1. Mo6IrCu (P4/mmm, no. 123): r2SCAN meta-GGA density 11.58 g/cm³, mean distance to the nearest neighbour 2.743 Å, lattice constant a 3.916 Å, lattice constant c 7.774 Å, mean distance from the Cu site to its 12 nearest neighbours 2.746 Å
2. Ta2Ru2PtCo3 (C2/m, no. 12): r2SCAN meta-GGA density 14.49 g/cm³, mean distance to the nearest neighbour 2.643 Å, lattice constant a 9.096 Å, lattice constant b 5.385 Å, lattice constant c 5.357 Å, β of the conventional cell 125.1 °
3. FeN2 (Pnnm): DFT (PBEsol) density 6.312 g/cm³, mean distance to the nearest neighbour 1.522 Å, lattice constant a 3.823 Å, lattice constant b 4.565 Å, lattice constant c 2.528 Å, mean distance from the Fe site to its 6 nearest neighbours 1.934 Å
4. CaRuIrAs2 (I-4m2): r2SCAN meta-GGA density 8.539 g/cm³, mean distance to the nearest neighbour 2.596 Å, lattice constant a 4.099 Å, lattice constant c 11.19 Å, mean distance from the Ca site to its 22 nearest neighbours 3.564 Å
5. V4LiCuC2 (P-6m2, no. 187): r2SCAN meta-GGA density 5.114 g/cm³, mean distance to the nearest neighbour 2.184 Å, lattice constant a 2.871 Å, lattice constant c 13.56 Å, mean distance from the Li site to its 12 nearest neighbours 2.934 Å
6. TlCu3O2 (P2, no. 3): r2SCAN meta-GGA density 7.342 g/cm³, mean distance to the nearest neighbour 1.947 Å, lattice constant a 4.393 Å, lattice constant b 4.332 Å, lattice constant c 10.32 Å, β of the conventional cell 100.6 °
7. Al4AsSbBi2 (P2/m): r2SCAN meta-GGA density 6.403 g/cm³, mean distance to the nearest neighbour 2.777 Å, lattice constant a 6.876 Å, lattice constant b 3.947 Å, lattice constant c 7.274 Å, β of the conventional cell 108.3 °
8. Ba3Sr3Te2Se4 (C2, no. 5): r2SCAN meta-GGA density 4.753 g/cm³, mean distance to the nearest neighbour 3.206 Å, lattice constant a 8.138 Å, lattice constant b 14.03 Å, lattice constant c 8.135 Å, β of the conventional cell 110.4 °